First-principles data

At the GGA-PBEsol level, tellurium in No. 221 shows an a-axis lattice constant of 3.150 Å, a ρ of 6.779 g cm⁻³, a ⟨d<sub>NN</sub>⟩ of 3.150 Å and a shortest interatomic distance d<sub>min</sub> of 3.150 Å. As measured, Te (hexagonal-rhombohedral, metallic, P3121) has a density of 6.24 g/cm³.

According to HSEsol, the (110) surface of chalcopyrite CuGaSe2 in I-42d (12.0 Å film) has a calculated minimum direct band gap of 1.754 eV. Experimentally, bulk CuGaSe2 (chalcopyrite, I-42d) has a band gap of 1.67 eV.

According to LDA, a substitutional As impurity at the Se site (As<sub>Se</sub>) (site 1 of 3) in Mo<sub>2</sub>Se<sub>3</sub>Te in No. 25 (16.7% As) has a calculated HOMO-LUMO gap of 0.000 eV.

At the PW91 level, a neutral Sn vacancy (V<sub>Sn</sub>) in SnSi<sub>2</sub>C<sub>3</sub> in No. 156 (24-atom cell) (remark: doubtful: the moment doesn't fit the electron count, so bands are partly filled on this k-mesh) shows a total spin magnetic moment of the cell of 1.123 μB and a maximum spin magnetic moment on a single atom of 0.228 μB.

At the MACE-MPA-0+D3(BJ) (machine-learned potential) level, Ba<sub>2</sub>Se<sub>3</sub>S in No. 7 shows a Hill-averaged shear modulus G<sub>H</sub> of 9.79 GPa, a polycrystalline Young's modulus (Hill) of 26.95 GPa, a largest normal-mode wavenumber at the simulation cell's Brillouin-zone center of 293.8 cm^-1, an excess enthalpy over a mechanical mixture of C2/c BaSe<sub>2</sub> and C2/c BaS<sub>2</sub> of 19.62 meV per atom, a Poisson's ratio (Hill) of 0.376 and a longitudinal wave velocity of the polycrystalline aggregate of 3.238 km/s.

At the r²SCAN level, Ta<sub>3</sub>NbC<sub>3</sub>Si in No. 71 shows a DOS within ~0.4 eV of E<sub>F</sub> of 0.416 states/eV per atom.

At the WC level, L12 TiZn<sub>3</sub>(111) in No. 221 (6.7 Å film) shows a DOS within ~0.2 eV of E<sub>F</sub> of 0.901 states/eV per atom.

At the GGA-PBE level, Be<sub>3</sub>Ni(100) in No. 139 (9.4 Å film) shows an E<sub>vac</sub> − E<sub>F</sub> of 4.67 eV.

According to GGA-PBE, ordered K0.5Rb1.5NiO2 in Amm2, No. 38 has an a-axis lattice constant of 5.935 Å, a unit cell dimension b of 5.941 Å, a lattice parameter c of 13.07 Å, a ρ of 3.438 g cm⁻³, a ⟨d<sub>NN</sub>⟩ of 2.165 Å and a mean interatomic distance between nickel and its 2 nearest neighbouring atoms of 1.700 Å.

At the GGA-PBE level, the (010) surface of Ga3PAs2 in Imm2 (12.0 Å film) shows a ⟨d<sub>NN</sub>⟩ of 2.413 Å, a film thickness measured between the outermost atomic centers of 10.50 Å and a shortest interatomic distance d<sub>min</sub> of 2.358 Å.

According to SevenNet-0 (machine-learned potential), Ta<sub>4</sub>N<sub>5</sub>(001) in No. 87 (8.6 Å film) has a surface energy of 1.26 J/m2.

According to GGA-PBEsol, a substitutional Sn impurity at the Ge site (Sn<sub>Ge</sub>) (site 3 of 3) in SiGe in No. 44 (1 in 15) has a substitution energy E<sub>sub</sub> of 0.35 eV.

According to GGA-PBE, Bi substituting for Ge (next to 1 Si and 3 Sn) in SnSi2Ge3 in P3m1 (1 in 12) has a substitution energy E<sub>sub</sub> of 1.26 eV.

At the HSE level, the (110) surface of AlSb in F-43m (13.1 Å film) shows an electron affinity (EA) of 4.02 eV. Measurements on it find an electron affinity of 3.65 eV (single crystal, (110) face, photoelectric threshold minus gap).

According to SevenNet-0 (machine-learned potential), CsRbH<sub>2</sub> in No. 123 has an excess enthalpy over a mechanical mixture of Fm-3m RbH and Fm-3m CsH of 4.136 meV per atom.

According to GGA-PBEsol, a nanosheet of HfZrP<sub>2</sub>I<sub>2</sub> has an a-axis lattice constant of 3.872 Å, a unit cell dimension b of 6.840 Å, a ⟨d<sub>NN</sub>⟩ of 2.662 Å, a z<sub>max</sub> − z<sub>min</sub> of the atomic positions of 3.478 Å and a mean interatomic distance between iodine and its 3 nearest neighbouring atoms of 3.030 Å.

At the GGA-PBE level, Be<sub>2</sub>MnCo(110) in No. 225 (3.7 Å film) (remark: doubtful: it includes the strain energy of another functional's geometry) shows a surface energy of 2.58 J/m2.

According to GGA-PBE, a (001) slab of titanium carbide (about 11 Å thick, with Zr for the outermost Ti) has an E<sub>vac</sub> − E<sub>F</sub> of 3.51 eV.

According to GGA-PBE, Si<sub>2</sub>GeSn in No. 160 (remark: doubtful: it includes the strain energy of another functional's geometry) has a heat of formation of 0.11 eV atom⁻¹.

At the GGA-PBE level, Cd<sub>2</sub>ZnTe<sub>3</sub>(100) in No. 44 (4.5 Å film) (remark: doubtful: it includes the strain energy of another functional's geometry) shows a surface energy of 0.24 J/m2.

According to GGA-PBEsol, HfZr<sub>2</sub>TiS<sub>8</sub> in No. 21 has a ρ of 4.204 g cm⁻³, a ⟨d<sub>NN</sub>⟩ of 2.452 Å, an a-axis lattice constant of 7.030 Å, a unit cell dimension b of 10.63 Å, a lattice parameter c of 7.036 Å and a mean interatomic distance between sulfur and its 3 nearest neighbouring atoms of 2.490 Å.

According to r²SCAN, a substitutional Bi impurity at the Sn site (Bi<sub>Sn</sub>) in rocksalt tin antimonide (1 in 16) has an a-axis lattice constant of 6.155 Å, an average distance from the dopant site to its 6 nearest neighbors of 3.128 Å and an atomic volume change ΔΩ/Ω<sub>0</sub> of 0.834 %.

According to PBE+D3(BJ), a nanosheet of Hf<sub>3</sub>S<sub>5</sub>Se in No. 8 (1 layer) has a valence band maximum below the vacuum level of 6.04 eV.

At the AM05 level, the (11-20) surface of TlPb in R-3m (8.6 Å film) (remark: doubtful: it includes the strain energy of another functional's geometry) shows a surface energy of 0.40 J/m2.

At the GGA-PBE level, CdInAlO<sub>4</sub> in No. 160 shows an atomic volume of 12.6 Å3/atom.

At the PET-OMat-S (machine-learned potential) level, Mg<sub>2</sub>HgZn<sub>2</sub>Te<sub>5</sub>(11-20) in No. 160 (9.1 Å film) shows a surface energy of 0.21 J/m2.

At the rev-vdW-DF2 level, a nanosheet of α-tin monoselenide in No. 62 (4 layers) (remark: doubtful) shows a cleavage energy of 0.46 J/m2.

At the GGA-PBE level, ScNbSi<sub>4</sub>(110) in No. 22 (6.4 Å film) (remark: doubtful: it includes the strain energy of another functional's geometry) shows a surface energy of 1.99 J/m2.

According to LDA, NiCu<sub>5</sub>(010) in No. 12 (3.8 Å film) has an E<sub>vac</sub> − E<sub>F</sub> of 4.98 eV.

According to GGA-PBE, the (110) surface of half-Heusler ScNiSb in F-43m (6.4 Å film) (remark: doubtful: it includes the strain energy of another functional's geometry) has a surface energy of 1.37 J/m2.

According to GGA-PBEsol, CdHgSSe in P3m1 has an a-axis lattice constant of 4.230 Å and a lattice parameter c of 6.929 Å.

According to GGA-PBEsol, a neutral Ga vacancy (V<sub>Ga</sub>) in zincblende gallium antimonide (32-atom cell, Sb-rich) has an E<sub>f</sub> of 1.82 eV.